Computed values

tetragonal Zr$_{3}$TiO$_{8}$ (I$\bar{4}$2m) by rigid-ion Morse (force field) -> cell volume per atom 11 Å3/atom
monoclinic Pt$_{4}$HfSi$_{3}$ (Pm) by DFT-PBEsol -> cell volume per atom 16 Å3/atom
monoclinic In$_{4}$As$_{3}$Sb (Cm), -1% equibiaxial strain in (001) by DFT-PBEsol -> cell volume per atom 29 Å3/atom
trigonal Ga$_{4}$Te$_{2}$SeS (P3m1) by PET-OMAD-S+D3(BJ) (machine-learned potential) -> cell volume per atom 25 Å3/atom